Calculated properties

crystal & space group & theory & volume [Å³/atom] \\
\hline
rhombohedral ZnSc$_2$Ga$_2$O$_7$ & R3m & r2SCAN & 11 \\
monoclinic ordered PdIn$_{0.5}$Al$_{0.5}$ & P2$_1$ & LDA & 15 \\
hexagonal CsTi$_3$Bi$_5$ & P6/mmm & PBE & 33 \\
Cs4GeO4 & C2/c & B3LYP & 26 \\
tetragonal Na$_2$CaMg & P4mm & r2SCAN & 34 \\
monoclinic Pb$_2$BiF$_7$ & Cm & r2SCAN & 16 \\
tetragonal LaPd$_2$P$_2$ & I4/mmm & r2SCAN & 18 \\
Zn3V2O8 & Imm2 & r2SCAN & 11 \\